Simulation summary

## orthorhombic AgScF<sub>5</sub> (Immm, No. 71)
r2SCAN results
gap slope with pressure: -3.7 meV/GPa
theoretical gap slope with log volume: 0.29 eV
theoretical least direct gap slope with log volume: 0.31 eV
log moment slope with log volume: 0.05
hydrostatic bulk modulus: 78.1 GPa

## tetragonal Cs<sub>3</sub>Sn<sub>2</sub>Br<sub>7</sub> (I4/mmm, No. 139)
r²SCAN+rVV10 results
gap slope with pressure: -145 meV/GPa
theoretical gap slope with log volume: 2.71 eV
theoretical least direct gap slope with log volume: 2.71 eV
hydrostatic bulk modulus: 18.7 GPa

## hexagonal caesium manganese bromide (CsMnBr<sub>3</sub>) (P6<sub>3</sub>/mmc, No. 194)
r²SCAN+U+rVV10 results
gap slope with pressure: -80.3 meV/GPa
theoretical gap slope with log volume: 1.49 eV
theoretical least direct gap slope with log volume: 1.42 eV
log moment slope with log volume: 0.05
hydrostatic bulk modulus: 18.6 GPa

## Rb2Mn3S4 (Ibam)
r²SCAN+rVV10 results
gap slope with pressure: -58.4 meV/GPa
theoretical gap slope with log volume: 1.88 eV
theoretical least direct gap slope with log volume: 2.15 eV
log moment slope with log volume: 0.21
hydrostatic bulk modulus: 32.2 GPa

## cubic NaTl<sub>2</sub>MoF<sub>6</sub> (Fm-3m, No. 225)
r²SCAN+U results
gap slope with pressure: 24.0 meV/GPa
theoretical gap slope with log volume: -1.20 eV
theoretical least direct gap slope with log volume: -1.20 eV
log moment slope with log volume: 0.01
hydrostatic bulk modulus: 49.9 GPa

## monoclinic LaEr<sub>3</sub>S<sub>6</sub> (P2<sub>1</sub>/m, No. 11)
r2SCAN results
remark: 4f levels left out
gap slope with pressure: -37.0 meV/GPa
theoretical gap slope with log volume: 2.89 eV
theoretical least direct gap slope with log volume: 2.89 eV
hydrostatic bulk modulus: 78.2 GPa

## rhombohedral Ba<sub>3</sub>SeO<sub>6</sub> (R-3, No. 148)
r2SCAN results
gap slope with pressure: 56.3 meV/GPa
theoretical gap slope with log volume: -5.99 eV
theoretical least direct gap slope with log volume: -5.99 eV
hydrostatic bulk modulus: 106 GPa

## monoclinic C<sub>2</sub>H<sub>5</sub>N<sub>4</sub>O<sub>3</sub>PZn (C2/c, No. 15)
r²SCAN+rVV10 results
gap slope with pressure: -202 meV/GPa
theoretical gap slope with log volume: 3.22 eV
theoretical least direct gap slope with log volume: 3.21 eV
hydrostatic bulk modulus: 15.9 GPa

## GdK₃Br₃Cl₃ (R3, no. 146)
r²SCAN+rVV10 results
gap slope with pressure: 114 meV/GPa
theoretical gap slope with log volume: -1.68 eV
theoretical least direct gap slope with log volume: -1.76 eV
log moment slope with log volume: 0.00
hydrostatic bulk modulus: 14.8 GPa

## Ca2RuO4 (Pbca)
r2SCAN results
gap slope with pressure: -16.6 meV/GPa
theoretical gap slope with log volume: 2.25 eV
theoretical least direct gap slope with log volume: 1.70 eV
log moment slope with log volume: 0.56
hydrostatic bulk modulus: 136 GPa

## Ca3Mn2O7 (I4/mmm)
r²SCAN+U results
gap slope with pressure: 27.5 meV/GPa
theoretical gap slope with log volume: -4.71 eV
theoretical least direct gap slope with log volume: -4.71 eV
log moment slope with log volume: 0.38
hydrostatic bulk modulus: 171 GPa

## monoclinic MnIn<sub>2</sub>AlS<sub>6</sub> (C2/c, No. 15)
r2SCAN results
gap slope with pressure: 0.3 meV/GPa
theoretical gap slope with log volume: -0.02 eV
theoretical least direct gap slope with log volume: 0.32 eV
log moment slope with log volume: 0.38
hydrostatic bulk modulus: 69.1 GPa